monoclinic HfO2 (P21/c), interstitial Fe, charge -1, spin 1/2, about C1 symmetry, nucleus: Hf with 7 O at 2.05 to 2.30 Å and 1 Fe at 2.62 Å, 2.62 Å from the atom with the most spin; DFT-HSE06 (remark: hardly checked against measurements for such a metal; the orbital term is left out, and may be large; the isotropic part lacks core polarization); Hf-177 isotropic HFCC -22.6 MHz; ¹⁷⁷Hf dipolar HFC A_dip (A∥ = A_iso + 2A_dip) -3.32 MHz
Ag (Fm-3m), interstitial nitrogen at an intrinsic stacking fault on the (111) plane; r2SCAN (VASP) (remark: not checked against measurements); segregation energy at the lowest-energy site in the fault (negative = bound) -0.192 eV
clean GaN(11-20), neutral Al atom on Ga's site, 1.14 nm² cell; r2SCAN+rVV10; Bader charge of the Al atom (in the top atomic layer) 2.44 e; Bader charge of the Al atom (in the second atomic layer) 2.50 e; Bader charge of the Al atom (in the third atomic layer) 2.49 e; Bader charge of the Al atom (in the fourth atomic layer) 2.50 e; Bader charge of the Al atom (in the fifth atomic layer) 2.50 e
short-circuited SrRuO3/PbTiO3/SrRuO3 (001) capacitor with a tetragonal P4mm film and RuO2-terminated electrodes, 25 cation planes thick, ending in PbO, cubic perovskite SrRuO3 strained to fit the film, abrupt single-domain model, planes counted from the interface that the polarization points away from; r2SCAN+rVV10 (remark: not checked against measurements); LDOS at EF (cation plane 25) 0.12 per eV per cation
Ge–O bond cleavage in Ge(OH)3-OSiH3 (a cluster model of SiGe oxide) by H2SO4 in aqueous solution, 3 further explicit waters, etchant at 1 mol/L, its parts already together, associative path; ωB97M-V/C-PCM//B3LYP-D4 (remark: this method missed its lab check); Gibbs free energy barrier at 25 °C (largest rise from the reactants or any preceding minimum) 38.7 kJ mol⁻¹; log10 of the per-bond transition state theory rate in s⁻¹ at 25 °C with 1 M preformed etchant complex 6.0
dissociation step *CH3C(O)2CHC(CH3)O → *CH3C(CH)O + *CH3C(O)O on the (321) facet of Mo; RPBE//rev-vdW-DF2 (remark: not checked against measurements); reaction energy at infinite separation of the adsorbed species -0.90 eV
isolated He⁰–Rb⁰ atom pair, lowest electronic state found, the interaction energy over the bare nuclei's repulsion; scalar-relativistic r2SCAN (remark: not checked against measurements); screening function at r = 0.3 Å 0.185; screening function at r = 0.35 Å 0.156; screening function at r = 0.4 Å 0.133; screening function at r = 0.45 Å 0.113; screening function at r = 0.5 Å 0.0957; screening function at r = 0.6 Å 0.0687
an O vacancy near the interface of SiO2 on Si3N4, 0.2 Å into the amorphous Si3N4 from interface 1, at a site bonded to 2 Si; DFT-HSE06 (remark: one site in one model; the defect moves or rebonds away from this site; this method missed its lab check); one third of the trace of the 29Si hyperfine tensor A, atom with the most spin, charge state +1 -1052.4 MHz